Task: estimate the r2SCAN on r2SCAN+rVV10 geometries result for a surface Ru atom (bonded to 9 Ru, and to N of the adsorbate; 0.1 Å above the adsorbate-free surface's top heavy atom) beside intact adsorbed NMe3 on bare Ru(0001) (coverage 0.99 per nm²).
Answer: ground-state partial charge on Ru from Bader analysis 0.09 e and Ru Bader charge (core-hole state, incl. hole charge) -0.19 e

Q: What does r2SCAN on r2SCAN+rVV10 geometries give for a surface Ru atom (bonded to 6 Al and 4 Ru, and to N of the adsorbate; 0.2 Å above the adsorbate-free surface's top heavy atom) beside intact adsorbed SiH3(NMe2) on bare RuAl(110) (coverage 1.00 per nm²) (remark: at best metastable, as a reacted form is lower)?
A: The ground-state partial charge on Ru from Bader analysis is -1.48 e and the Ru Bader charge (core-hole state, incl. hole charge) is -1.34 e.